First-principles data

MnCuPt8 in P4/m was studied in mBEEF (remark: not the ground state), where its density of states N(E) averaged over approximately E_F ± 0.4 eV equals 1.011 states/eV per atom, its spin polarization near the Fermi level equals 3.63 % and its largest atomic spin magnetic moment equals 4.116 Bohr magnetons.